Simulation summary

Within r2SCAN+rVV10, 2D GeS (monolayer, SnS prototype) (at +1% biaxial strain, uniform polarization reversal at fixed lattice, at the transition state) (remark: not checked against measurements) is found to have a shortest Ge-S distance (Ge with 5 neighbors) of 2.32 Å and a longest Ge-S distance (Ge with 5 neighbors) of 3.43 Å.
gaseous Ge(SH)4⁻ (doublet, anion of: tetrakis(sulfanyl)germane) was studied in ωB97X-D3(BJ), where its shortest Ge-S distance (center to ligand) equals 2.281 Å, its longest Ge-S distance (center to ligand) equals 2.433 Å, its smallest S-Ge-S angle equals 91 degrees and its largest S-Ge-S angle equals 162 degrees.